Computed values

Q: What does PBEsol give for SrThAu2Ge2 (P-3m1)?
A: The phonon-limited resistivity at 300 K along the best direction is 55.71 μΩ cm, the ratio of the highest to the lowest resistivity by direction is 2.46, the phonon-limited resistivity at 77 K by Ziman's formula is 14.23 μΩ cm, the rise of the phonon-limited resistivity with temperature at 300 K is 0.346 % per K, the Drude lifetime of the electrons at 300 K is 23.0 fs and the plasma energy in PBEsol is 1.75 eV.

Q: What does PBEsol give for Ru2BaP2 (I4/mmm)?
A: The phonon-limited resistivity at 300 K along the best direction is 18.21 μΩ cm, the ratio of the highest to the lowest resistivity by direction is 1.28, the phonon-limited resistivity at 77 K by Ziman's formula is 2.71 μΩ cm, the rise of the phonon-limited resistivity with temperature at 300 K is 0.39 % per K, the Drude lifetime of the electrons at 300 K is 21.9 fs and the plasma energy in PBEsol is 3.38 eV.

Task: estimate the PBEsol result for fluorite-type ScH2 (Fm-3m).
Answer: phonon-limited resistivity at 300 K along the best direction 11.08 μΩ cm, ratio of the highest to the lowest resistivity by direction 1.00, phonon-limited resistivity at 77 K by Ziman's formula 0.78 μΩ cm, rise of the phonon-limited resistivity with temperature at 300 K 0.456 % per K, Drude lifetime of the electrons at 300 K 19.3 fs and plasma energy in PBEsol 4.79 eV

Task: estimate the r²SCAN result for Cu2La2I (P-6m2).
Answer: phonon-limited resistivity at 300 K along the best direction 60.31 μΩ cm